Computed values

According to HSE06-D3//r2SCAN+rVV10, COF2 adsorbed on the hydroxylated (0001) surface of α-Al2O3, with 15.3 bridging OH groups per nm² (coverage 0.73 per nm², intact) (remark: not checked against measurements) has an electronic adsorption energy ΔE_ads, exothermic negative of -0.46 eV.

According to optB88-vdW//rev-vdW-DF2, SiH4 adsorbed on Mo(110) precovered with 10.7 F per nm² (1.12 nm² cell) (remark: the same calculation in rev-vdW-DF2 missed its lab check on clean surfaces; the layer rearranges into a higher form than its reference, and a lower one may exist; an adsorbed state may be short-lived; it may split as it lands; the layer has a lower arrangement that the search missed) has an adsorbate binding energy (negative = attractive) of -1.15 eV and a ΔΔE_ads vs. clean surface (positive = weaker binding) of 1.12 eV.

At the HSE06-D3//r2SCAN+rVV10 level, BuNH2 adsorbed on α-cristobalite SiO2(101) with 4.9 single silanols per nm² (coverage 0.61 per nm², intact) (remark: the same calculation in r2SCAN+rVV10 missed its lab check) shows an electronic adsorption energy ΔE_ads, exothermic negative of -1.04 eV.

At the ωB97M-V//r2SCAN+rVV10 level, Ta(NMe2)5 adsorbed on fluorinated monoclinic HfO2(001), with 7.6 bridging F per nm² (coverage 0.95 per nm², intact) (remark: not checked against measurements; one of several forms of this termination; the surface is metastable, as it has a lower form) shows an electronic adsorption energy ΔE_ads, exothermic negative of -1.55 eV.